DFT results

Task: estimate the r²SCAN result for 99Ru Mössbauer spectroscopy of H6K4Ru (space group R-3c, no. 167).
Answer: isomeric shift of ruthenium referred to Ru metal -0.40 mm/s, ruthenium nuclear quadrupole coupling e²Qq 0.01 mm/s, main component V_zz of the EFG tensor at Ru 0.083 ×10²¹ V/m² and EFG asymmetry (Ru) 0.00

Q: What does r²SCAN give for the 99Ru Mössbauer spectrum of TiNi2Ru (space group P4/mmm)?
A: The isomeric shift of ruthenium referred to Ru metal is 0.02 mm/s, the ruthenium nuclear quadrupole coupling e²Qq is -0.47 mm/s, the main component V_zz of the EFG tensor at Ru is -6.02 ×10²¹ V/m² and the EFG asymmetry (Ru) is 0.00.

Task: estimate the r²SCAN result for the 99Ru Mössbauer spectrum of ScNi2RuC (space group P4/mmm).
Answer: isomeric shift of ruthenium referred to Ru metal -0.24 mm/s, ruthenium nuclear quadrupole coupling e²Qq -0.60 mm/s, main component V_zz of the EFG tensor at Ru -7.70 ×10²¹ V/m² and EFG asymmetry (Ru) 0.00

Q: What does r²SCAN give for 99Ru Mössbauer spectroscopy of Fe4RuSc (space group F-43m, no. 216)?
A: The isomeric shift of ruthenium referred to Ru metal is -0.23 mm/s and the ruthenium nuclear quadrupole coupling e²Qq is 0.00 mm/s.

Task: estimate the r2SCAN+rVV10 result for the 99Ru Mössbauer spectrum of RaRuCl6 (space group C2/c).
Answer: isomeric shift of ruthenium referred to Ru metal -0.38 mm/s, ruthenium nuclear quadrupole coupling e²Qq 1.30 mm/s, main component V_zz of the EFG tensor at Ru 16.8 ×10²¹ V/m² and EFG asymmetry (Ru) 0.09

Q: What does r²SCAN give for 99Ru Mössbauer spectroscopy of Au2La8Ru (space group C2/m, no. 12)?
A: The isomeric shift of ruthenium referred to Ru metal is 0.24 mm/s, the ruthenium nuclear quadrupole coupling e²Qq is 0.99 mm/s, the main component V_zz of the EFG tensor at Ru is 12.8 ×10²¹ V/m² and the EFG asymmetry (Ru) is 0.78.

Q: What does r²SCAN give for 99Ru Mössbauer spectroscopy of O7Ru2Sr2 (space group Fd-3m, no. 227)?
A: The isomeric shift of ruthenium referred to Ru metal is -0.05 mm/s and the ruthenium nuclear quadrupole coupling e²Qq is -0.06 mm/s.

Q: What does r²SCAN give for the 99Ru Mössbauer spectrum of Li2CuRuF8 (space group Cmmm)?
A: The isomeric shift of ruthenium referred to Ru metal is -0.31 mm/s, the ruthenium nuclear quadrupole coupling e²Qq is 1.29 mm/s, the main component V_zz of the EFG tensor at Ru is 16.6 ×10²¹ V/m² and the EFG asymmetry (Ru) is 0.18.